MnTiVO4 (Cm, monoclinic) / GGA-PBEsol / shortest center-to-vertex distance in the O coordination polyhedron 1.969 Å / distance from oxygen to the furthest atom in its first coordination sphere 2.127 Å
Ba2IrO6 (Fm-3m, cubic), biaxially strained by +1.5% in the (110) plane / r²SCAN (remark: doubtful) / shortest center-to-vertex distance in the O coordination polyhedron 1.864 Å
C2H12N12O4 (C2/c) / HSE06+D3 / shortest center-to-vertex distance in the O coordination polyhedron 0.984 Å / distance from oxygen to the furthest atom in its first coordination sphere 1.001 Å
C15H10O2 (P-1, triclinic), P = 2 GPa / r2SCAN+D3(BJ) (remark: doubtful) / shortest center-to-vertex distance in the O coordination polyhedron 1.020 Å
RhSeSO8 (Cm) / rev-vdW-DF2 / shortest center-to-vertex distance in the O coordination polyhedron 1.425 Å / distance from oxygen to the furthest atom in its first coordination sphere 1.988 Å
PbTiGeO5 (C2/c, monoclinic), P = 4 GPa / r²SCAN (remark: doubtful: two programs disagree under PBEsol) / shortest center-to-vertex distance in the O coordination polyhedron 1.755 Å
Te2SeSO8 (Cm, monoclinic) / HSE / shortest center-to-vertex distance in the O coordination polyhedron 1.506 Å / distance from oxygen to the furthest atom in its first coordination sphere 2.049 Å
VMo2NbO8 (P2/m, monoclinic) / r²SCAN / shortest center-to-vertex distance in the O coordination polyhedron 1.918 Å / distance from oxygen to the furthest atom in its first coordination sphere 2.042 Å
sulfurous oxychloride (SOCl2) (P21/c, monoclinic) / HSE06+D3 / shortest center-to-vertex distance in the O coordination polyhedron 1.429 Å / distance from oxygen to the furthest atom in its first coordination sphere 1.429 Å
BaAs2O6 (C2/c, monoclinic) / HSE / shortest center-to-vertex distance in the O coordination polyhedron 1.651 Å / distance from oxygen to the furthest atom in its first coordination sphere 1.883 Å
parawollastonite-type cadmium metasilicate / GGA-PBEsol / shortest center-to-vertex distance in the O coordination polyhedron 1.604 Å / distance from oxygen to the furthest atom in its first coordination sphere 1.670 Å
C12H8O2S (C2/c, monoclinic) / HSE06+D3 / shortest center-to-vertex distance in the O coordination polyhedron 1.434 Å / distance from oxygen to the furthest atom in its first coordination sphere 1.434 Å
C4O2Se4 (P21/c, monoclinic) / HSE06+D3 / shortest center-to-vertex distance in the O coordination polyhedron 1.201 Å / distance from oxygen to the furthest atom in its first coordination sphere 1.201 Å
Sr2TeSeV4O16 (C2/m) / r²SCAN / shortest center-to-vertex distance in the O coordination polyhedron 1.646 Å / distance from oxygen to the furthest atom in its first coordination sphere 1.764 Å
lanthanum zirconium oxide (La2Zr2O7) (C2/m, monoclinic) / HSE / shortest center-to-vertex distance in the O coordination polyhedron 1.975 Å / distance from oxygen to the furthest atom in its first coordination sphere 2.039 Å
C20H14N2O8 (P-1, triclinic), P = 8 GPa / r2SCAN+D3(BJ) (remark: doubtful: two programs disagree under rVV10) / shortest center-to-vertex distance in the O coordination polyhedron 1.047 Å
molybdenum oxide dibromide (MoOBr2) (C2/m, monoclinic) / r2SCAN+rVV10 / shortest center-to-vertex distance in the O coordination polyhedron 1.883 Å / distance from oxygen to the furthest atom in its first coordination sphere 1.883 Å
Bi2RuTiO6 (C2/m, monoclinic) / r²SCAN / shortest center-to-vertex distance in the O coordination polyhedron 1.917 Å / distance from oxygen to the furthest atom in its first coordination sphere 2.024 Å
MoTlOCl4 (C2, monoclinic) / r2SCAN+rVV10 / shortest center-to-vertex distance in the O coordination polyhedron 1.696 Å / distance from oxygen to the furthest atom in its first coordination sphere 1.696 Å
Al2Ti2O7 (C2/c, monoclinic) / r²SCAN / shortest center-to-vertex distance in the O coordination polyhedron 1.755 Å / distance from oxygen to the furthest atom in its first coordination sphere 1.972 Å
PbHfSiO5 (C2/c, monoclinic) / r²SCAN / shortest center-to-vertex distance in the O coordination polyhedron 1.637 Å / distance from oxygen to the furthest atom in its first coordination sphere 1.996 Å
caesium diuranate (Cs2U2O7) (C2/m, monoclinic) / r²SCAN / shortest center-to-vertex distance in the O coordination polyhedron 1.851 Å / distance from oxygen to the furthest atom in its first coordination sphere 2.327 Å
Ta2MoO8 (Cmm2), +2.25% shear strain between [010] and [001] / r²SCAN / shortest center-to-vertex distance in the O coordination polyhedron 1.716 Å / distance from oxygen to the furthest atom in its first coordination sphere 2.214 Å
Ta6O (C2/m, monoclinic) / r²SCAN / shortest center-to-vertex distance in the O coordination polyhedron 2.190 Å / distance from oxygen to the furthest atom in its first coordination sphere 2.337 Å
LiNb13O33 (C2/m, monoclinic) / HSE / shortest center-to-vertex distance in the O coordination polyhedron 1.747 Å / distance from oxygen to the furthest atom in its first coordination sphere 2.235 Å
SnSiO4 (Cc, monoclinic) / r²SCAN / shortest center-to-vertex distance in the O coordination polyhedron 1.606 Å / distance from oxygen to the furthest atom in its first coordination sphere 1.640 Å
C5H9NO3S (P1), at 3 GPa / r2SCAN+D3(BJ) (remark: doubtful: two programs disagree under rVV10) / shortest center-to-vertex distance in the O coordination polyhedron 1.060 Å
CaGe4O9 (C2) / r²SCAN / shortest center-to-vertex distance in the O coordination polyhedron 1.744 Å / distance from oxygen to the furthest atom in its first coordination sphere 1.919 Å
C6Cl4O2 (P21/c, monoclinic) / HSE06+D3 / shortest center-to-vertex distance in the O coordination polyhedron 1.212 Å / distance from oxygen to the furthest atom in its first coordination sphere 1.212 Å
diniobium pentoxide (Nb2O5) (C2/m, monoclinic) / HSE / shortest center-to-vertex distance in the O coordination polyhedron 1.805 Å / distance from oxygen to the furthest atom in its first coordination sphere 1.898 Å
SiO2 (P21) / r²SCAN / shortest center-to-vertex distance in the O coordination polyhedron 1.603 Å / distance from oxygen to the furthest atom in its first coordination sphere 1.615 Å
C2H4O2SSe (Pc, monoclinic) / r2SCAN+D3(BJ) / shortest center-to-vertex distance in the O coordination polyhedron 1.447 Å / distance from oxygen to the furthest atom in its first coordination sphere 1.447 Å